Calculated properties

[rev-vdW-DF2//r2SCAN+rVV10] clean (100) surface of TiN, WCl5 adsorbed on a full inhibitor layer of acetic acid (bound by AcOH → C2H3O2* + ½ H2; 5.6 per nm²), less one molecule per cell,, slab cell with a surface area of 1.78 nm² (remark: not checked against measurements; its electronic state is in doubt): E_ads of the molecule (negative = bound) = -2.21 eV
[HSE06-D3(BJ)//r2SCAN+rVV10] amorphous SiO2 with 4.1 OH per nm², reaction O-[C3H9Si]* + Co(iPr-amd)2 → O-Co(iPr-amd)* + [C3H9Si]iPr-amd (Co(iPr-amd)2 = bis(N,N'-diisopropylacetamidinato)cobalt) at a full inhibitor layer of (dimethylamino)trimethylsilane (bound by SiMe3(NMe2) + H* → SiC3H9* + C2H7N; 2.8 per nm²), 1.45 nm² cell (remark: not checked against measurements; one patch of a glass that a learned potential made; the slab has a lower form): final-state energy with products adsorbed, relative to reactants at infinite separation = 1.72 eV
[transition-state theory on optB88-vdW//r2SCAN+rVV10] bare ruthenium(0001), reaction HfCl4 → HfCl3* + Cl* at a full inhibitor layer of p-toluidine (bound by toluidine → C7H8N* + ½ H2; 1.9 per nm²), less one molecule per cell,, 1.57 nm² supercell, gas pressure 10 Pa (remark: not checked against measurements; the product can fall back, so it assumes a further step that takes 1 s; with estimated vibrations): lg(r_net / s⁻¹) per site, competing pathways excluded, T = 150 °C = 3.8, lg(r_net / s⁻¹) per site, competing pathways excluded, T = 250 °C = 3.3, lg(r_net / s⁻¹) per site, competing pathways excluded, T = 350 °C = 2.9
[rev-vdW-DF2//r2SCAN+rVV10] hydroxylated monoclinic HfO2(-111), with 2.3 terminal OH and 2.3 bridging OH per nm², reaction Hf(NMe2)4 → Hf(NMe2)3* + NMe2* (Hf(NMe2)4 = tetrakis(dimethylamido)hafnium) at a full inhibitor layer of (dimethylamino)trimethylsilane (bound by SiMe3(NMe2) + H* → SiC3H9* + C2H7N; 3.1 per nm²), 1.31 nm² cell (remark: not checked against measurements; from a constrained structure, not a true saddle): ΔE‡ relative to the separated reactants = 4.28 eV, Ea from the adsorbed state = 4.86 eV, shift of the transition-state energy by the inhibitor, inhibited less uninhibited surface, each at its best site = 5.95 eV
[transition-state theory on r2SCAN+rVV10] bare tungsten(110), HfCl4 adsorbed on a full inhibitor layer of phenylphosphonic acid (bound by PhPO3H2 → PC6H6O3* + ½ H2; 2.0 per nm²), less one molecule per cell,, slab cell with a surface area of 1.48 nm² (remark: not checked against measurements; with estimated vibrations): Ea(molecular desorption, 250 °C) in the Arrhenius rate law = 3.12 eV, log₁₀ of the Arrhenius prefactor for desorption of the intact molecule, in s⁻¹, at 250 °C = 18.3, lg(k_des/s⁻¹), molecular desorption, T = 150 °C = -18.8, lg(k_des/s⁻¹), molecular desorption, T = 250 °C = -11.7, lg(k_des/s⁻¹), molecular desorption, T = 350 °C = -6.9
[transition-state theory on optB88-vdW//r2SCAN+rVV10] bare copper(111), reaction C6H9* + H2 → BuCCH + H* at a full inhibitor layer of 1-hexyne (bound by BuCCH → C6H9* + ½ H2; 6.1 per nm²), 1.48 nm² supercell, gas pressure 10 Pa (remark: r2SCAN+rVV10 missed its lab check on layers' densities and losses): EA (Arrhenius) for volatile product desorption at 250 °C = 1.53 eV, log10 of the rate coefficient for desorption of the gaseous product in s⁻¹ at 250 °C = 5.2